CsNaPaS3 (space group P21/m); r²SCAN+rVV10; effective density of states in the valence band at 300 K: 1e+21 per cm³; valence-band separation E_v1 − E_v2 within the VBM spin channel: 0.00 eV; energy separation between the spin-up and spin-down valence-band maxima: 2.21 eV